{"formula": "Pt3Se4Te2", "case": "Bi-for-Pt substitution (BiPt) (next to 3 Se and 3 Te) in a sheet, substitution level 1/9", "xc": "DFT-HSE06", "remark": "doubtful", "electron affinity (EA) [eV]": 4.55}